r2SCAN+SOC gives Y3GeTe2 (P-3m1) an electronic density of states near the Fermi level (within about 0.2 eV) of 0.332 states/eV per atom. HSE06 gives ZnN6 (C2) a V/N of 15.1 A^3/atom.